Measurements on K2ThF6 (P-62m) find a = 6.565, c = 3.815 Å (β1, hexagonal). hybrid DFT (HSE06) predicts that K2ThF6 [P-62m] has a lattice parameter a of 6.624 Å and a lattice parameter c of 3.829 Å.
HSE06+D3 predicts that Ga2AlTe3 [C2/m] has a lattice parameter a of 17.94 Å, a b of 4.091 Å, a lattice parameter c of 10.68 Å, a density of 4.865 g/cm³, an average nearest-neighbor distance ⟨dNN⟩ of 2.561 Å and a lattice angle β of the conventional cell of 106.9 degrees.
DFT (PBEsol) predicts that Fe3Ir8 [C2/m] has a lattice parameter a of 8.401 Å, a b of 3.755 Å, a lattice parameter c of 9.607 Å, a density of 19.36 g/cm³, an average nearest-neighbor distance ⟨dNN⟩ of 2.639 Å and a lattice angle β of the conventional cell of 105.2 degrees.
DFT (PBEsol) gives a Co_Fe center in ScFeGe [P4/nmm, #129] (1 in 8) a lattice parameter a of 3.775 Å, a lattice parameter c of 6.520 Å, an average distance from the impurity site to the 12 nearest atoms of 2.640 Å and a per-atom volume change ΔV/V0 of 0.152 %.
DFT (r2SCAN) predicts that a Sn_Ga center in Mo2Ga2C [P63/mmc, #194] (1 in 16) has a lattice parameter a of 3.061 Å, a lattice parameter c of 17.98 Å, an average distance from the impurity site to the 10 nearest atoms of 2.933 Å and a per-atom volume change ΔV/V0 of 1.158 %.
DFT (r2SCAN) predicts that a Ga_Ge center in Hf2GeSb [P63/mmc, #194] (1 in 8) has a lattice parameter a of 3.931 Å, a lattice parameter c of 13.17 Å, an average distance from the impurity site to the 6 nearest atoms of 2.693 Å and a per-atom volume change ΔV/V0 of 0.109 %.
DFT (r2SCAN) gives IrRh5S8 [I-4m2, #119] a lattice parameter a of 6.929 Å and a lattice parameter c of 9.799 Å.
As measured, PbO (phase not stated) has a density of 9.53 g/cm³. r2SCAN+rVV10 gives plumbous oxide (PbO) [Pnma, #62] a lattice parameter a of 12.06 Å, a b of 3.498 Å, a lattice parameter c of 3.547 Å, a density of 9.907 g/cm³, an average nearest-neighbor distance ⟨dNN⟩ of 2.225 Å and an average layer-to-layer distance of 6.032 Å.
DFT (PBEsol) gives a Pt_Ni center (13-fold site) in Ni6Ge2Si [P-62m, #189] (1 in 18) a lattice parameter a of 6.186 Å, a lattice parameter c of 3.155 Å, an average distance from the impurity site to the 13 nearest atoms of 2.715 Å and a per-atom volume change ΔV/V0 of 3.162 %.
DFT (r2SCAN) predicts that Cs2KInCl6 [Fm-3m] has a lattice parameter a of 10.97 Å.
DFT (r2SCAN) gives a Sb_Sn center (10-fold site) in Au7In6Sn2 [R3, #146] (1 in 4) a lattice parameter a of 7.886 Å, a lattice parameter c of 19.51 Å, an average distance from the impurity site to the 10 nearest atoms of 3.286 Å and a per-atom volume change ΔV/V0 of -0.694 %.
DFT (r2SCAN) gives PtCuAl4 [C2/m, #12] a lattice parameter a of 13.66 Å, a b of 4.102 Å, a lattice parameter c of 7.171 Å, a density of 6.151 g/cm³, an average nearest-neighbor distance ⟨dNN⟩ of 2.509 Å and a lattice angle β of the conventional cell of 99.86 degrees.
DFT (r2SCAN) gives a vanadium-for-Nb substitution (site 2 of 2) in NbIr [Pmma, #51] (1 in 12) a lattice parameter a of 13.67 Å, a b of 2.850 Å, a lattice parameter c of 4.831 Å, an average distance from the impurity site to the 12 nearest atoms of 2.784 Å and a per-atom volume change ΔV/V0 of -1.109 %.
DFT (r2SCAN) predicts that a Ra_La center in rhombohedral perovskite LaCuO3 (12.5% Ra) has a lattice parameter a of 5.484 Å, a lattice parameter c of 13.31 Å, an average distance from the impurity site to the 9 nearest atoms of 2.818 Å and a per-atom volume change ΔV/V0 of 0.915 %.
r2SCAN+D3(BJ) gives Zr4Sn8S11ClSe12 [P3m1, #156] a lattice parameter a of 7.509 Å and a lattice parameter c of 18.26 Å.
DFT (PBEsol) gives a Lu_Pd center in L12 VPd3 (1 in 24) a lattice parameter a of 3.867 Å, an average distance from the impurity site to the 12 nearest atoms of 2.805 Å and a per-atom volume change ΔV/V0 of 2.375 %.